Simulation summary

Formula, Space group, Method, Modulus of rigidity [GPa], Elastic modulus (E) [GPa]
Co2NiAl3, P-3m1, DFT-r2SCAN, 113, 280
In4SnSe2S6, Cm, DFT-r2SCAN, 22, 59
CaYO2, R-3m, DFT-r2SCAN, 90, 222
BaSr3Ga2Nb2O12, Ibam, DFT-r2SCAN, 98, 248
HfTi2C2As, P63/mmc, DFT-r2SCAN, 133, 326
CuNb3O8, P21/c, DFT-r2SCAN, 55, 146
LiV3O4, R-3m, DFT-r2SCAN, 68, 178
PdCu2Al3, P-3m1, DFT-r2SCAN, 52, 140